First-principles data

compound & system & method & remark & result \\
\hline
a free-standing (100) film of 6 cation layers cut from antipolar orthorhombic (Pbca) ZrO2 & indexed on a 10.1 × 5.3 × 5.1 Å cell, with 1 × (O replaced by NH) on each face per 27 Å² cell & r2SCAN+rVV10 & not checked against measurements; sensitive to the arrangement of H & abs. face-to-face vacuum-level offset 0.00 eV; ionisation energy change ΔIE from the bare film (bulk band-edge reference, two-face average) -0.84 eV \\
freestanding (111)-oriented monoclinic HfO2 (P21/c) thin film with a thickness of 5 cation layers & 1 HCl adsorbed on each surface per 49 Å² cell & LDA on r2SCAN+rVV10 geometries & not checked against measurements; sensitive to the arrangement of H & abs. face-to-face vacuum-level offset 0.00 eV \\